According to PBEsol, neutral tungsten on the molybdenum site in tetragonal ordered W$_{0.75}$Mo$_{0.25}$ (space group P4/mmm) (in the tungsten-rich limit, using a cell of 32 atoms) has a formation energy E$_{f}$ of -0.01 eV.